Simulation summary

HISS gives an O dangling bond (backed by one Si) with Cl in place of the O near the interface of SiO2 on Si(001) (4.0 Å into the amorphous SiO2 from interface 1) (remark: one site in one model; not checked against measurements) a passivation reaction energy (negative if exothermic) exchanging atoms with Cl2 molecules and O2 molecules (Fermi level at mid-gap of Si) of 0.14 eV.
HISS predicts that an O dangling bond (backed by two Hf) with Cl in place of the O near the interface of amorphous HfO2 on monolayer WS2 (1.4 Å into the amorphous HfO2 from interface 2) (remark: one site in one model; not checked against measurements) has a passivation reaction energy (negative if exothermic) exchanging atoms with Cl2 molecules and O2 molecules (Fermi level at mid-gap of monolayer WS2) of -0.06 eV.
DFT-HSE06 gives an O dangling bond (backed by one Si) with Cl in place of the O near the interface of SiO2 on the polar faces of 4H-SiC (3.3 Å into the amorphous SiO2 from interface 1, the Si face, (0001), of 4H-SiC against SiO2) (remark: one site in one model; not checked against measurements) a passivation reaction energy (negative if exothermic) exchanging atoms with Cl2 molecules and O2 molecules (Fermi level at mid-gap of 4H-SiC) of -0.41 eV.